DFT results

r²SCAN gives tetragonal Sc4PtAg3 intermetallic (space group P4/mmm) a mean Bader atomic volume of scandium of 11.6 Å3, a mean Bader atomic volume of platinum of 27.5 Å3 and a mean Bader atomic volume of silver of 27.0 Å3.

r2SCAN+rVV10 gives trigonal lithium lead neptunium oxide Li2Pb2NpO6 (space group P-3) a mean Bader atomic volume of lithium of 3.1 Å3, a mean Bader atomic volume of lead of 28.2 Å3, a mean Bader atomic volume of neptunium of 13.9 Å3 and a mean Bader atomic volume of oxygen of 15.7 Å3.

r²SCAN gives monoclinic Ti8FeCo2 intermetallic (space group C2/m) a mean Bader atomic volume of titanium of 12.4 Å3, a mean Bader atomic volume of iron of 24.2 Å3 and a mean Bader atomic volume of cobalt of 20.9 Å3.

r²SCAN predicts that tetragonal MoNi3Pt12 intermetallic (space group P4/mmm) has a mean Bader atomic volume of molybdenum of 11.9 Å3, a mean Bader atomic volume of nickel of 10.0 Å3 and a mean Bader atomic volume of platinum of 15.9 Å3.

r²SCAN predicts that SrCu3Ru4O12 (space group Im-3) has a mean Bader atomic volume of strontium of 13.8 Å3, a mean Bader atomic volume of copper of 9.3 Å3, a mean Bader atomic volume of ruthenium of 10.6 Å3 and a mean Bader atomic volume of oxygen of 10.2 Å3.

r²SCAN gives tetragonal copper aluminum selenide CuAl5Se8 (space group P-42m) a mean Bader atomic volume of copper of 15.4 Å3, a mean Bader atomic volume of aluminum of 6.5 Å3 and a mean Bader atomic volume of selenium of 35.7 Å3.

r²SCAN predicts that KLuCr2O8 (space group P-3m1) has a mean Bader atomic volume of potassium of 20.0 Å3, a mean Bader atomic volume of lutetium of 12.1 Å3, a mean Bader atomic volume of chromium of 7.3 Å3 and a mean Bader atomic volume of oxygen of 18.4 Å3.

r2SCAN+rVV10 gives CsRb2InAs2 (space group Ibam) a mean Bader atomic volume of cesium of 39.5 Å3, a mean Bader atomic volume of rubidium of 33.3 Å3, a mean Bader atomic volume of indium of 22.7 Å3 and a mean Bader atomic volume of arsenic of 46.9 Å3.

r²SCAN gives rhombohedral Zn5Al3 intermetallic (space group R-3m) a mean Bader atomic volume of zinc of 16.3 Å3 and a mean Bader atomic volume of aluminum of 13.2 Å3.

r2SCAN+rVV10 gives orthorhombic KMgPO4·6H2O (space group Pmn21) a mean Bader atomic volume of potassium of 22.7 Å3, a mean Bader atomic volume of magnesium of 4.7 Å3, a mean Bader atomic volume of hydrogen of 1.5 Å3, a mean Bader atomic volume of phosphorus of 2.8 Å3 and a mean Bader atomic volume of oxygen of 17.7 Å3.

r²SCAN gives monoclinic Sc2GeO5 (space group C2/c) a mean Bader atomic volume of scandium of 8.9 Å3, a mean Bader atomic volume of germanium of 7.5 Å3 and a mean Bader atomic volume of oxygen of 14.9 Å3.

r²SCAN gives cubic Mg2CuAu intermetallic (space group Fm-3m) a mean Bader atomic volume of magnesium of 5.7 Å3, a mean Bader atomic volume of copper of 21.1 Å3 and a mean Bader atomic volume of gold of 32.7 Å3.